First-principles data

Task: estimate the r2SCAN+rVV10 result for CsSc₃S₅ (space group P2₁/m, #11).
Answer: D_calc 3.35 g/cc, E_hull (compound itself excluded from the hull) -20 meV/atom and cohesive energy (E_coh) 5.38 eV per atom

Q: What does GGA-PBEsol give for CsSc₁₃Ti₆Se₁₀S₂₂ (space group P2/m, #10)?
A: The D_calc is 3.22 g/cc and the E_hull (compound itself excluded from the hull) is 43 meV/atom.

Task: estimate the r²SCAN result for NaAgAl₂O₄ (space group Pc, #7).
Answer: D_calc 4.13 g/cc, E_hull (compound itself excluded from the hull) 44 meV/atom and cohesive energy (E_coh) 5.27 eV per atom

Q: What does r2SCAN+U give for Sr₂FeTiO₆ (space group P4/mmm, #123)?
A: The D_calc is 5.32 g/cc, the E_hull (compound itself excluded from the hull) is 10 meV/atom and the N(E_F) is 0.07 per eV per atom.

Q: What does rev-vdW-DF2 give for BiCuOS (space group P4/nmm, #129)?
A: The D_calc is 8.25 g/cc and the E_hull (compound itself excluded from the hull) is -31 meV/atom.

Task: estimate the r²SCAN result for NaCa₂ReO₆ (space group P2₁/c, #14).
Answer: D_calc 5.15 g/cc and cohesive energy (E_coh) 5.51 eV per atom

Task: estimate the r2SCAN+rVV10 result for FrCdAs (space group P4/nmm, #129).
Answer: D_calc 7.07 g/cc and E_hull (compound itself excluded from the hull) -85 meV/atom

Q: What does r2SCAN+rVV10 give for Cs₂LiScCl₆ (space group Fm-3m, #225)?
A: The D_calc is 3.35 g/cc, the E_hull (compound itself excluded from the hull) is -21 meV/atom and the cohesive energy (E_coh) is 3.99 eV per atom.

Q: What does r2SCAN+rVV10 give for SnTe (space group Ama2, #40)?
A: The D_calc is 6.37 g/cc, the E_hull (compound itself excluded from the hull) is 22 meV/atom and the cohesive energy (E_coh) is 3.25 eV per atom.
In the lab, SnTe (Fm-3m) shows a cohesive energy of 568 kJ/mol (heats of formation). In the lab, SnTe (cubic, Fm-3m) shows a density of 6.45 g/cm³.

Q: What does r²SCAN give for pyrochlore Tl₂Ir₂O₇?
A: The D_calc is 11.25 g/cc, the E_hull (compound itself excluded from the hull) is -51 meV/atom, the cohesive energy (E_coh) is 4.41 eV per atom and the N(E_F) is 0.28 per eV per atom.

Q: What does GGA-PBEsol give for Tl2HfO3 (space group Cmcm)?
A: The D_calc is 9.66 g/cc and the E_hull (compound itself excluded from the hull) is 145 meV/atom.

Task: estimate the r²SCAN result for Sr2CuScO3Se (space group P4/nmm).
Answer: D_calc 5.24 g/cc and cohesive energy (E_coh) 5.51 eV per atom

Task: estimate the r2SCAN+rVV10 result for HgV2O6 (space group C2/m).
Answer: D_calc 6.11 g/cc, E_hull (compound itself excluded from the hull) 6 meV/atom and cohesive energy (E_coh) 5.15 eV per atom

Q: What does r2SCAN+U give for Ba₂MoO₅ (space group Pnma, #62)?
A: The D_calc is 6.12 g/cc and the E_hull (compound itself excluded from the hull) is -30 meV/atom.

Q: What does r²SCAN give for Nb₂CP (space group P6₃/mmc, #194)?
A: The D_calc is 6.96 g/cc, the E_hull (compound itself excluded from the hull) is 11 meV/atom, the cohesive energy (E_coh) is 6.85 eV per atom and the N(E_F) is 0.33 per eV per atom.
In experiments on it, the density is 7.09 g/cm³ (theoretical density from lattice parameters).

Task: estimate the r²SCAN result for K₆Ba₂Pt₁₅ (space group R-3m, #166).
Answer: D_calc 11.84 g/cc, E_hull (compound itself excluded from the hull) 54 meV/atom, cohesive energy (E_coh) 4.52 eV per atom and N(E_F) 0.41 per eV per atom

Task: estimate the r2SCAN+rVV10 result for HfSiSe (space group I4/mmm).
Answer: D_calc 8.23 g/cc, E_hull (compound itself excluded from the hull) 100 meV/atom, cohesive energy (E_coh) 5.77 eV per atom and N(E_F) 0.17 per eV per atom
Experimentally, HfSiSe (tetragonal, P4/nmm) has a density of 8.65 g/cm³ (X-ray density).

Q: What does r²SCAN give for GeAs₂ (space group Pbam, #55)?
A: The D_calc is 4.86 g/cc, the E_hull (compound itself excluded from the hull) is -24 meV/atom and the cohesive energy (E_coh) is 3.27 eV per atom.

Q: What does r2SCAN+rVV10 give for Pt₄Ga₃I (space group P4/mmm, #123)?
A: The D_calc is 11.53 g/cc, the E_hull (compound itself excluded from the hull) is 309 meV/atom, the cohesive energy (E_coh) is 4.68 eV per atom and the N(E_F) is 0.46 per eV per atom.

Task: estimate the r2SCAN+rVV10 result for SbSeS5 (space group P1).
Answer: D_calc 3.03 g/cc, E_hull (compound itself excluded from the hull) 106 meV/atom and cohesive energy (E_coh) 2.99 eV per atom

Task: estimate the r2SCAN+rVV10 result for SrY₂Se₄ (space group Pnma, #62).
Answer: D_calc 5.01 g/cc, E_hull (compound itself excluded from the hull) -34 meV/atom and cohesive energy (E_coh) 5.34 eV per atom
Experiment gives it a density of 5 g/cm³ (CaFe2O4 type, X-ray density).

Task: estimate the r2SCAN+rVV10 result for IrSbI (space group P-3m1, #164).
Answer: D_calc 8.96 g/cc, E_hull (compound itself excluded from the hull) 138 meV/atom and cohesive energy (E_coh) 4.12 eV per atom

Task: estimate the r²SCAN result for Sc₁₇RuTaMo₂O₃₆ (space group P1, #1).
Answer: D_calc 4.68 g/cc, E_hull (compound itself excluded from the hull) 26 meV/atom and cohesive energy (E_coh) 6.86 eV per atom

Task: estimate the r²SCAN result for MgNiGa2(BO3)4 (space group P-1).
Answer: D_calc 4.44 g/cc, E_hull (compound itself excluded from the hull) 65 meV/atom and cohesive energy (E_coh) 5.75 eV per atom